Computed values

Within r2SCAN+rVV10, monoclinic P4O3S6 (P21/m) is found to have a formation energy from the elements of -0.83 eV per atom.
monoclinic Be3Fe4Si3O12Se (P2) was studied in r2SCAN+U, where its hole mass m_h at 2 degrees from [101] equals 24 m0, its m_h* along b equals 29 m0 and its hole mass m_h at 2 degrees from [10−1] equals 43 m0.
Within DFT-r2SCAN, Ba2Au6ZnGa (R-3m) is found to have a mean Bader charge on barium atoms of 1.41 e, a mean Bader charge on gold atoms of -0.66 e, a mean Bader charge on zinc atoms of 0.49 e and a mean Bader charge on gallium atoms of 0.66 e.
Pt5CdSb (P4/mmm) was studied in DFT-r2SCAN, where its antimony 5p occupation number per atom equals 3.2 and its Sb 5p-band center vs. E_F (occupied states) equals -4.68 eV.